{"compound": "Hf₄CN", "space_group": "Cmmm, #65", "system": "Ta atom occupying a Hf lattice site (next to 2 C and 1 N), 1 in 16", "method": "DFT (r2SCAN)", "density of states within about 0.4 eV of the Fermi energy [states/eV per atom]": 0.406}
{"compound": "Zr4N3", "space_group": "C2/m", "system": "neutral H interstitial, 42-atom cell", "method": "SOGGA11", "density of states within about 0.4 eV of the Fermi energy [states/eV per atom]": 0.382}